Computed values

formula & space group & system & method & remark & result \\
\hline
AgCuHgGeTe4 & I-4, tetragonal & Sb substitutional on Ge, 1 of 4 replaced & optPBE-vdW & - & calculated ε(lowest unoccupied) − ε(highest occupied) 0.000 eV \\
ZrRuIrAl & F-43m & Pd substituting for Ru, 1 in 8 & HLE17 & - & calculated ε(lowest unoccupied) − ε(highest occupied) 0.000 eV \\
TaNb7As3P5 & C2 & neutral Nb-on-As antisite (next to 6 Nb), 32-atom cell & HSE06 & - & calculated ε(lowest unoccupied) − ε(highest occupied) 0.034 eV \\
Ag2InAsTe4 & I-4, tetragonal & Pb substitutional on As, 1 of 4 replaced & PBEsol & - & calculated ε(lowest unoccupied) − ε(highest occupied) 0.000 eV \\
ZnTe & - & vanadium substitutional on Zn, dopant: V, 12.5% & LDA & - & calculated ε(lowest unoccupied) − ε(highest occupied) 0.000 eV \\
BaHgSnS4 & Ama2, orthorhombic & Cs substitutional on Ba, 1 of 4 replaced & HSE06 & doubtful: a missing or small moment may come from starting with too little spin, or none & calculated ε(lowest unoccupied) − ε(highest occupied) 0.000 eV \\
Cr5Al & Cmmm, orthorhombic & Ge substitutional on Al, 1 of 4 replaced & r2SCAN & doubtful & calculated ε(lowest unoccupied) − ε(highest occupied) 0.000 eV \\
Cu2ZnGeTe4 & I-4 & Ta substituting for Cu (site 2 of 2), 1 in 8 & HSE06 & doubtful: the moment doesn't fit the electron count, so bands are partly filled on this k-mesh & calculated ε(lowest unoccupied) − ε(highest occupied) 0.000 eV; total spin magnetic moment of the cell 0.750 μ_B; largest atomic spin magnetic moment 0.942 μ_B \\